DFT results

Crystal; System; Method; Remark; Result
H2S adsorbed on hydroxylated α-Al2O3(1-102), with 4.1 terminal OH and 4.1 bridging OH per nm²; coverage 0.82 per nm², intact; RPBE-D3//r²SCAN+rVV10; "not checked against measurements; at best metastable, as a reacted form is lower in r2SCAN+rVV10"; adsorption energy (negative if bound) -0.84 eV
gaseous SiCl4(NHMe2); name: tetrachloro(dimethylamine)silicon; ωB97M-V//ωB97X-D3(BJ); -; change in the cation's energy on relaxing from the neutral's geometry (the cation is in loosely held pieces) -2.16 eV
Be–Mg pair (neutral atoms, isolated); spin-polarized (unrestricted), lowest state found; scalar-relativistic MP2; unlike r2SCAN's; net number of unpaired spins (2 Å apart) 0.00
gaseous NI⁺; doublet, cation of: nitrogen monoiodide; ωB97X-D3(BJ); -; "Hirshfeld charge on the N atom 0.11 e; Hirshfeld charge on the I atom 0.89 e; Hirshfeld spin population on the N atom 1.15; Hirshfeld spin population on the I atom -0.15"